First-principles data

hydrogen-terminated silicon (111) surface (one H per topmost atom) after uptake of 5.2 HCl per square nanometer, recoil ejection of H from the surface, 4.203 eV primary knock-on atom H, 2.27 Å deeper than the outermost atom, 1 H–Si bond to the slab, directed along the normal toward vacuum, 1.15 nm² cell, 0 K, one simulation by r2SCAN molecular dynamics => displacement of H along the outward surface normal after 1.94 fs 0.54 Å, displacement of H along the outward surface normal after 4.11 fs 1.06 Å, displacement of H along the outward surface normal after 6.85 fs 1.56 Å, displacement of H along the outward surface normal after 11.13 fs 2.05 Å, displacement of H along the outward surface normal after 17.61 fs 2.51 Å, displacement of H along the outward surface normal after 29.04 fs 3.02 Å